When CsI (Pm-3m) is measured, the ionisation energy is 6.4 eV (photoemission threshold). According to HSE06@PBE, the (110) surface of CsCl-type CsI (Pm-3m, #221) (16.5 Å thick layer) has an ionization energy of 5.61 eV.